Computed values

bismuth antimonide [#160] (uniaxial strain ∥ [0001]: +4.5%, transverse dimensions constant) was studied in LDA (remark: without LO-TO splitting), where its highest zone-center phonon frequency equals 127 cm-1.
ordered AuGa0.5Al1.5 [#47] (lattice fixed to that of Cu2GaAl3) was studied in PBE, where its mean distance to the nearest neighbour equals 2.523 Å and its mean distance from the Au site to its 8 nearest neighbours equals 2.524 Å.
zinc oxide [#225] (lattice fixed to that of NiO) was studied in optB88-vdW, where its shear modulus (Hill average) equals 94.85 GPa, its Young's modulus (Hill average) equals 256.3 GPa, its elastic constant C11 equals 440.4 GPa, its elastic constant C12 equals 210.8 GPa and its elastic constant C44 equals 83.47 GPa. In the lab, unstrained ZnO (P63mc) shows a Young's modulus of 120 GPa (303 K). In the lab, unstrained ZnO (zincite, P63mc) shows a shear modulus of 46.8 GPa (298 K, isotropic average).
Cu2GaAlO4 [P-3m1] (-1% uniaxial strain along [0001]) was studied in revPBE+D3(BJ), where its mean electron effective mass equals 0.56 m_e.
Within GW (G₀W₀@PBE), Ca2O6TiZr [#123] is found to have a theoretical band gap of 4.1 eV.
FeSb3 [Im-3] was studied in PBEsol, where its density of states within about 0.4 eV of the Fermi level equals 0.755 states/eV per atom, its spin polarisation near the Fermi level equals -66.80 % and its largest spin moment on one atom equals 1.008 μB.
Within PBEsol, Au2Na [#227] ((001) plane strained biaxially by -1%) is found to have a density of states at the Fermi level of 0.238 states/eV per atom and a mean in-plane stress, positive in tension of -1.074 GPa.
Within PBEsol, K3RbNa4Se4 [P-43m] (remark: without LO-TO splitting) is found to have a highest zone-center phonon frequency of 177 cm-1.
Within PBE, LiZn2 [#194] is found to have a density of 4.759 g/cm³, a mean distance to the nearest neighbour of 2.681 Å, a lattice constant a of 5.156 Å, a lattice constant c of 8.347 Å and a mean distance from the Li site to its 16 nearest neighbours of 3.044 Å.
GeSiTaTi [#25] (uniaxial strain ∥ [010]: +2%, transverse dimensions constant) was studied in r2SCAN+rVV10, where its theoretical band gap equals 0.0 eV.
MgGa2GeN4 [Pmm2] (+2% biaxial strain in the (001) plane, other dimensions held) was studied in PET-MAD-S 1.6 (machine-learned potential), where its lowest optical phonon at the zone centre (negative if imaginary) equals 147.1 cm⁻¹.
Within PBEsol, ordered MgS0.2Te0.8 [#160] is found to have a formation energy of -0.9 eV/atom.
Within LDA, Br6Cs2GeHg [#123] (-3% biaxial strain parallel to (001), zero out-of-plane strain) is found to have a density of states within about 0.4 eV of the Fermi level of 0.070 states/eV per atom.
Within PET-OMat-S (machine-learned potential), InGaAsP [Cm] (-1% biaxial strain in the (010) plane) is found to have a volume of 25 Å³/atom.
Within PBEsol, GeS4Sb2 [#119] is found to have a volume of 22 Å³/atom.
GeIr2Pd2Si3 [#6] was studied in PBE, where its density equals 10.26 g/cm³, its mean distance to the nearest neighbour equals 2.441 Å, its lattice constant a equals 5.519 Å, its lattice constant b equals 3.582 Å, its lattice constant c equals 6.178 Å and its β of the conventional cell equals 90.65 °.